| Formula | Symmetry | Theory | Result |
|---|---|---|---|
| antifluorite disodium telluride | - | HSE06 | calculated smallest direct gap 2.799 eV |
| Pt3Zn2Al | P4/mmm | PET-OMat-S (machine-learned potential) | volume 14.6 Å³/atom |